Q: What does HSE06 give for the (010) orthorhombic Ga3NP2 surface (space group Imm2) (10.9 Å thin film)?
A: The EA is 4.52 eV.

Q: What does HSE06 give for a neutral Mg-site vacancy (next to 12 Mg) in tetragonal Mg7Al (space group I4/mmm) (40 atoms per supercell)?
A: The density of states N(E) averaged over approximately EF ± 0.4 eV is 0.395 states/eV per atom.

Q: What does N12 give for Cd replacing In in monoclinic Ag2InSe2S (space group Cc) (1 of 6 replaced) (remark: doubtful: it includes the strain energy of another functional's geometry)?
A: The substitutional energy is 0.90 eV.

Task: estimate the HSE06 result for the (110) orthorhombic Rb2Pt3S4 surface (space group Fmmm) (11.0 Å thin film).
Answer: work function φ 4.18 eV

Task: estimate the GFN1-xTB (tight binding) result for Nb2S (space group C2/m).
Answer: density of states N(E) averaged over approximately EF ± 0.4 eV 1.597 states/eV per atom

Q: What does GAM give for monoclinic Sr2Cu2BiSb (space group C2/m)?
A: The density of states N(E) averaged over approximately EF ± 0.4 eV is 0.251 states/eV per atom.

Q: What does HISS give for Ga replacing Ge (site 1 of 2) in tetragonal Y8AuGe5 (space group I-4) (1 of 10 replaced)?
A: The density of states N(E) averaged over approximately EF ± 0.4 eV is 0.386 states/eV per atom.

Q: What does PBEsol give for hexagonal Zr2Ga (space group P63/mmc)?
A: The density of states N(E) averaged over approximately EF ± 0.2 eV is 0.921 states/eV per atom.